Formula; Space group; System; Theory; Remark; Result; measured
SiTe; R3̄m; 2D form, number of layers: 2; rev-vdW-DF2; -; cleavage energy 0.36 J/m2; -
Hf2GaC; R-3m; neutral C vacancy, 28-atom cell, from the pure elements; HSE06; doubtful: it includes the strain energy of another functional's geometry; defect formation energy 3.43 eV; -
PtAu8; I4/mmm; -; MACE-MPA-0 (machine-learned potential); without LO-TO splitting; top optical phonon 122 cm-1; -
Sr₂MgBi₂(110) surface; Cmc2₁; 14.1-Å-thick slab; r²SCAN; -; electron affinity 2.34 eV; -
Zr₃CuAl₃Si₂; P31m; Pb_Al defect, on 1 of 9 sublattice sites; r2SCAN+SOC; -; substitution energy 2.37 eV; -
Zr2Pd2Au; Cmcm; (001) surface, 7.3 Å film; r²SCAN; -; density of states within about 0.2 eV of the Fermi level 0.699 states/eV per atom; -
Ru₄Ni(001) surface; Immm; 19.6-Å-thick slab; HSE06; -; density of states within about 0.2 eV of the Fermi level 0.616 states/eV per atom; -
Mg₄Au₃Cu(112̄0) surface; R3̄m; 11.4-Å-thick slab; HSE06; doubtful: it includes the strain energy of another functional's geometry; surface energy 0.91 J/m2; -
Ti₂TaNbO₈; Immm; -; r²SCAN; -; "lattice constant a 6.059 Å; lattice constant b 6.596 Å; lattice constant c 6.717 Å; density 6.155 g/cm³; mean distance to the nearest neighbour 1.991 Å; shortest distance between two atoms 1.981 Å"; -
Ca₂Pt₃PdAl₄; P4̄m2; neutral Al_Pd defect, 40-site supercell; r²SCAN; -; "mean outward shift of the defect site's first shell of neighbours 0.101 Å; largest shift of a host atom 0.119 Å"; -
φ-AgIn2; I4/mcm; -; PBEsol; -; density of states within about 0.4 eV of the Fermi level 0.385 states/eV per atom; -
VB(110) surface; I4₁/amd; 6.3-Å-thick slab; r²SCAN; -; calculated band gap 0.00 eV; bulk VB (Cmcm): band gap = 0 eV (metallic, no gap)
LaAuCu₄; F4̄3m; neutral Cu_Au defect, 24-site supercell; r²SCAN; -; "mean outward shift of the defect site's first shell of neighbours -0.021 Å; largest shift of a host atom 0.022 Å"; -
Y3Au4Si4; Immm; -; HSE06; -; density of states within about 0.4 eV of the Fermi level 0.285 states/eV per atom; -
ScRhGa₅; P4/mmm; Pd_Rh defect, on 1 of 4 sublattice sites; MACE-MPA-0 (machine-learned potential); -; substitution energy 0.50 eV; -
SnGe₁₁; R3; P_Ge defect (site 2 of 7), on 1 of 44 sublattice sites; r²SCAN; -; density of states within about 0.4 eV of the Fermi level 0.156 states/eV per atom; -